| compound | system | method | remark | result |
|---|---|---|---|---|
| C dangling bond with three Si neighbors and an added O atom near the polar 4H-SiC/SiO2 interface | 1.0 Å deep in 4H-SiC, interface 2, C-face (000-1) 4H-SiC/SiO2 | HISS | one site in one model; the site was built around H, so may be tight; a lower structure may be missing; the passivant also bonds to other atoms; not checked against measurements | energy gain on capture of a free O atom (positive if bound) without change of the charge state -1 3.62 eV; O binding energy Eb (free-atom reference, positive if bound, EF at the 4H-SiC CBM) 3.62 eV |
| Ge dangling bond (backed by three O) with added O near the interface of GeO2 on Ge(001) | 3.6 Å deep in a-GeO2, measured from interface 2 | r2SCAN | one site in one model; a nearby site is lower; a lower state of another sort isn't counted; the site was built around H, so may be tight; a lower structure may be missing; the passivant also bonds to other atoms; its rebonding leaves an atom further out short of a bond; not checked against measurements | energy gain on capture of a free O atom (positive if bound) without change of the charge state 0 5.37 eV; binding energy referenced to a single O atom in vacuum (Fermi level midway between the Ge VBM and CBM, positive for exothermic binding) 5.37 eV; BE relative to gas-phase atomic O (EC − EF = 0 in Ge, positive = favorable binding) 5.41 eV |